Ba18Y11RhMo6O54 (space group P-1) | HSE06 hybrid DFT | computed band gap including spin-orbit coupling: 1.70 eV
Ga2Zn21Mg5Se28 (space group Cm, No. 8) | r2SCANh | computed band gap including spin-orbit coupling: 1.09 eV | ρ_calc: 4.84 g/cm^3 | energy relative to competing phases: 53 meV atom⁻¹
Ga32As8P23N (space group P-42m, No. 111) | r2SCANh | computed band gap including spin-orbit coupling: 1.56 eV | ρ_calc: 4.53 g/cm^3 | energy relative to competing phases: 30 meV atom⁻¹
SnZn16Si15N32 (space group P1, No. 1) | r2SCANh | computed band gap including spin-orbit coupling: 4.40 eV | ρ_calc: 5.07 g/cm^3 | energy relative to competing phases: 12 meV atom⁻¹
La12BiMg3Al5Se27 (space group P1) | HSE06 hybrid DFT | computed band gap including spin-orbit coupling: 1.83 eV
Nb3Y2CeO12 (space group C2/c, No. 15) | r2SCANh | computed band gap including spin-orbit coupling: 1.93 eV | ρ_calc: 5.74 g/cm^3 | energy relative to competing phases: 5 meV atom⁻¹
Tl2Ba5Mn5(SO4)12 (space group P1) | r2SCAN+U | computed band gap including spin-orbit coupling: 1.91 eV
In4SrBa5O12 (space group Cmmm, No. 65) | HSE06 hybrid DFT | computed band gap including spin-orbit coupling: 2.19 eV | ρ_calc: 6.36 g/cm^3 | energy relative to competing phases: 4 meV atom⁻¹
Al4InNa3K2Rb6F24 (space group R-3m, No. 166) | HSE06 hybrid DFT | computed band gap including spin-orbit coupling: 4.97 eV
Bi16AgLu15O48 (space group P1, No. 1) | r2SCANh | computed band gap including spin-orbit coupling: 1.75 eV | ρ_calc: 9.19 g/cm^3 | energy relative to competing phases: 57 meV atom⁻¹
TcCu16B15S32 (space group P-4, No. 81) | r2SCANh | computed band gap including spin-orbit coupling: 1.61 eV | ρ_calc: 4.17 g/cm^3 | energy relative to competing phases: 23 meV atom⁻¹
Sn3Zn14Mg4PbTe2O32 (space group C2, No. 5) | HSE06 hybrid DFT | computed band gap including spin-orbit coupling: 3.00 eV | ρ_calc: 6.06 g/cm^3 | energy relative to competing phases: 18 meV atom⁻¹
ReW7InSr23N32 (space group Cm, No. 8) | r2SCANh | computed band gap including spin-orbit coupling: 2.43 eV | ρ_calc: 5.46 g/cm^3 | energy relative to competing phases: 56 meV atom⁻¹
Ga13In2SbO24 (space group P1, No. 1) | r2SCANh | computed band gap including spin-orbit coupling: 2.15 eV | ρ_calc: 6.11 g/cm^3 | energy relative to competing phases: 62 meV atom⁻¹
Ti16PtPb7O40 (space group Amm2, No. 38) | r2SCANh | computed band gap including spin-orbit coupling: 2.84 eV | ρ_calc: 5.68 g/cm^3
Zn7Be24GeTe32 (space group Cm) | r2SCANh | computed band gap including spin-orbit coupling: 1.72 eV | ρ_calc: 5.18 g/cm^3 | energy relative to competing phases: 39 meV atom⁻¹